Formula & Symmetry & Functional & Result \\
\hline
Na3Ge5TaO14 & P321 & HSE06 & theoretical direct band gap 4.70 eV; theoretical band gap with SOC 4.49 eV \\
Sc4C3 & I-43d & DD-r2SCANH & difference between the lowest direct and fundamental band gaps (E_dir − Eg) in DD-r2SCANH 0.00 eV \\
ScTbCaO4 & Pnma & r2SCAN & calculated density 5.72 g/cm^3; energy relative to competing phases 29 meV atom⁻¹ \\
Zr2MoBN2 & Cmcm & r2SCAN & heat of formation -1.47 eV/atom \\
Hg9O2F14 & P-3 & HSE06 & theoretical band gap Eg 2.06 eV \\
Ga15InN16 & I-43m & HSE06 & theoretical band gap with SOC 2.75 eV \\
BiY5Sb4 & I4/m & r2SCAN & volume per atom 30.3 Å3/atom \\
HgOS & I-4 & r2SCAN+rVV10 & calculated density 7.15 g/cm^3; E_coh per atom 2.87 eV/atom \\